Formula  System  Functional  Remark  Mean electron effective mass [electron masses]
ordered W₀.₇₅Mo₀.₂₅S₁.₇₅Te₀.₂₅  2D sheet, strained -2.4% along both in-plane axes  revTPSS  doubtful  0.75